DFT results

gallium arsenide, Ru(i), defect charge of +2 / DFT-r2SCAN / average partial charge from Bader analysis of 4 gallium atoms 2.6 Å away from the defect center 0.67 e / average partial charge from Bader analysis of 6 arsenic atoms 2.8 Å away from the defect center -0.66 e / average partial charge from Bader analysis of 5 gallium atoms 4.7 Å away from the defect center 0.67 e
wurtzite GaN (P63mc), Ge on Ga's site next to O on N's site, charge 0, atom: Ga with 1 O at 1.89 Å and 3 N at 1.94 to 1.95 Å, 1.9 Å from the defect / DFT-r2SCAN / net Bader charge on Ga in the ground state 1.66 e / Ga Bader charge variation ΔQ with respect to the perfect lattice 0.05 e
normal-density amorphous SiO2 prepared by bond switching with a single Ga interstitial, net charge +1, mean of the cells / DFT-r2SCAN (remark: the glass is a bond-switching model) / Q_Bader(Ga) at the saddle point of the migration path 0.88 e / total spin magnetic moment at the top of the migration barrier 0 μ_B / distance from Ga to its nearest atom at the transition state of migration 2.40 angstrom / host strain energy at the saddle point of the hop 0.41 eV
InGaZnO4 (P2/m), Ag on Ga's site, Ga and Zn ordered in rows, charge -2 / DFT-r2SCAN / average partial charge from Bader analysis of 2 gallium atoms 3.4 Å away from the defect center 1.91 e / average partial charge from Bader analysis of 2 zinc atoms 3.4 Å away from the defect center 1.31 e / Bader charge on a single In atom at 3.6 Å from the defect centre 1.93 e / Bader charge on a single O atom at 4.1 Å from the defect centre -1.31 e
beta-Ga2O3 (C2/m), Nb on Ga's site, charge +2, on the Ga site with 6 O at 1.94 to 2.07 Å, atom: Ga with 6 O at 1.91 to 2.16 Å, 3.1 Å from the defect / DFT-r2SCAN / net Bader charge on Ga in the ground state 2.00 e / Ga Bader charge variation ΔQ with respect to the perfect lattice 0.00 e
amorphous Al2O3 with 7.2 F per nm², Ga atom (bonded to 3 C, and to O of the surface) of intact adsorbed GaMe3, coverage 0.90 per nm² / r2SCAN on r2SCAN+rVV10 geometries (remark: one small patch, and a learned potential made the glass; the surface is metastable, as it has a lower form; at best metastable, as a reacted form is lower; a bond of the surface opens) / net Bader charge of the gallium atom in the ground state 1.33 e / q_Bader(Ga) with the core hole (hole charge included) 1.60 e / change in adsorbate Bader electron population from the ground state to the core-hole state (overestimates electron transfer) 0.15
nickel monosilicide (#62), Ga diffusion via vacancies, substitutional on the Si site, paired with a Si vacancy, b < a < c setting / DFT-r2SCAN / Q_B(Ga, TS) from Bader charge analysis 0.37 e / magnetic moment of Ga at the transition state 0.0 μ_B / transition-state relaxation volume 2.3 Å3 / closest Ga-Ni contact in the saddle-point configuration 2.28 angstrom / closest Ga-Si contact in the saddle-point configuration 2.31 angstrom
Si(100)-(2×1):Cl with Cl–Si–Si–Cl dimers, Ga atom (in C4H10Ga; bonded to 2 C, and to Cl of the surface) of reacted GaEt3 (split into C4H10ClGa (with Cl from the slab, with no bond to the surface) and C2H5 (on Si)), adsorbed at a surface density of 0.85 × 10¹⁴ per cm² / r2SCAN on r2SCAN+rVV10 geometries (remark: other products may be lower) / net Bader charge of the gallium atom in the ground state 1.29 e / q_Bader(Ga) with the core hole (hole charge included) 1.55 e / change in adsorbate Bader electron population from the ground state to the core-hole state (overestimates electron transfer) 0.28
titanium disilicide (#70), Ga(Ti) / DFT-r2SCAN / Ga Bader charge 0.24 e / Ga magnetic moment 0.0 μ_B / Ω_rel 3.5 Å3 / minimum Ga-Si distance 2.63 angstrom / minimum Ga-Ti distance 3.18 angstrom
an extra Ga atom in amorphous SiBCN with 8% H, charge 0, mean over cells' lowest sites / DFT-r2SCAN (remark: the glass is a bond-switching model; the guest binds to a flaw of the glass in some cells) / net Bader charge of Ga 1.03 e / total magnetisation 1 μ_B
molybdenum (#229), Ga_Mo at the unstable stacking fault along the 1/2[11-1] slip path on (112) / DFT-r2SCAN / Bader charge of Ga at the site nearest the fault plane -0.30 e / d_min(Ga–X) at the site nearest the fault plane, X = any neighboring atom 2.679 angstrom / Bader charge of Ga far from the fault -0.22 e / shortest bond length of Ga in the bulk-like region away from the fault 2.755 angstrom / defect relaxation volume away from the fault, in the bulk-like region -1.2 Å3
scandium trialuminide (#221), Ga diffusion via vacancies, Al-site substitutional–vacancy pair, vacancy also on the Al site / DFT-r2SCAN / Bader charge of Ga in the lowest-energy configuration -1.05 e / local magnetic moment on Ga in the most stable configuration 0.0 μ_B / relaxation volume Ω_rel of the lowest-energy state -1.8 Å3 / shortest Ga-Al distance in the lowest-energy state 2.85 angstrom / shortest Ga-Sc distance in the lowest-energy state 2.85 angstrom